{"compound": "cubic perovskite BaTiO₃", "method": "MACE-MPA-0 (machine-learned potential)", "formation energy [eV per atom]": -3.22, "experimental value": "BaTiO3 (P4mm): formation enthalpy -1659.8 kJ/mol (298 K)"}
{"compound": "WMoO₆ (tungsten molybdenum oxide)", "space_group": "Amm2", "system": "two-dimensional crystal, 2-layer-thick film", "method": "LDA", "remark": "doubtful", "work function [eV]": 9.03}
{"compound": "NiO", "space_group": "Fm-3m", "method": "r²SCAN", "remark": "not the ground state", "density of states within about 0.4 eV of the Fermi level [states/eV per atom]": 0.036, "spin polarisation near the Fermi level [%]": 8.58}
{"compound": "K3Sb", "space_group": "P63/mmc", "system": "(0001) surface, 5.3 Å film", "method": "PBEsol", "mean distance to the nearest neighbour [Å]": 3.530, "distance between the film's outermost nuclei [Å]": 3.583, "shortest distance between two atoms [Å]": 3.476}
{"compound": "FeNiB2", "space_group": "Amm2", "system": "neutral B vacancy (site 2 of 2), 24-atom cell", "method": "PBEsol", "density of states within about 0.4 eV of the Fermi level [states/eV per atom]": 0.496, "spin polarisation near the Fermi level [%]": -13.73, "net spin moment of the cell [μB]": 4.605, "largest spin moment on one atom [μB]": 1.165}
{"compound": "Cr1 Na4 O8 S1", "space_group": "Amm2", "method": "PBEsol", "density [g/cm³]": 2.755, "mean distance to the nearest neighbour [Å]": 1.780, "lattice constant a [Å]": 7.029, "lattice constant b [Å]": 5.744, "lattice constant c [Å]": 9.076, "mean distance from Cr to its 4 nearest neighbours [Å]": 1.645}
{"compound": "MnAlGe (manganese aluminum germanide)", "system": "(100) surface slab, t ≈ 8 Å, outermost Mn atoms replaced with Hf", "method": "PBEsol", "mean distance to the nearest neighbour [Å]": 2.471, "height between the outermost atoms [Å]": 6.596, "distance from a replaced site to the nearest atom of the rest of the film [Å]": 2.559}
{"compound": "Y₂TaNbO₈ (yttrium tantalum niobium oxide)", "space_group": "P2", "system": "neutral O vacancy (site 3 of 4), 24-atom cell, chemical potentials of the pure elements", "method": "r²SCAN", "remark": "doubtful: it includes the strain energy of another functional's geometry", "formation energy [eV]": 6.89}
{"compound": "alpha-NaFeO2", "space_group": "R-3m", "method": "PBE", "remark": "not the ground state", "lattice constant a [Å]": 3.056, "lattice constant c [Å]": 16.28, "density [g/cm³]": 4.193, "mean distance to the nearest neighbour [Å]": 2.158, "shortest distance between two atoms [Å]": 2.081, "experimental value": "a = 3.03, c = 15.96 Å (F5_1 type); NaFeO2 (phase not stated): density 4.05 g/cm³"}
{"compound": "Ge5 Si7", "space_group": "Cm", "system": "neutral Ge vacancy (site 2 of 5), 36-atom supercell, Ge-rich conditions", "method": "PBE", "remark": "doubtful: it includes the strain energy of another functional's geometry", "formation energy [eV]": 3.17}
{"compound": "Al4 As1 P3", "space_group": "I4̄2m", "system": "neutral P antisite on the As site, biaxially strained by -0.5% in the (001) plane, cell of 40 atoms", "method": "PBEsol", "mean outward shift of the defect site's first shell of neighbours [Å]": -0.064, "largest shift of a host atom [Å]": 0.064}
{"compound": "monoclinic Nb6C5", "space_group": "C2/m", "system": "B substituting for C (site 1 of 3), 6.67% B", "method": "LDA", "lattice constant a [Å]": 5.429, "lattice constant b [Å]": 9.389, "lattice constant c [Å]": 5.424, "mean distance from the doped site to its 6 nearest neighbours [Å]": 2.229, "change in volume per atom [%]": 0.484}